DFT results

Within r2SCAN+rVV10, a free-standing (001) slab of polar orthorhombic (Pca21) HfO<sub>2</sub> with 7 cation layers (polar axis c, bare, faces named by its polarization as cut) (remark: not checked against measurements; the film left that phase as it relaxed, and what it became depends on the search) is found to have a mean bond length in cation layer 7 (counted from the polarization's positive face) of 2.032 Å.
Within r2SCAN+rVV10, a free-standing (-101) film of 8 cation layers cut from monoclinic (P21/c) ZrO2 (with 1 × (O added as a peroxide) on each face per 35 Å² cell) (remark: not checked against measurements) is found to have a mean bond length in cation layer 7 (counted from the face with the higher vacuum level) of 2.142 Å and a mean bond length in cation layer 8 (counted from the face with the higher vacuum level) of 2.121 Å.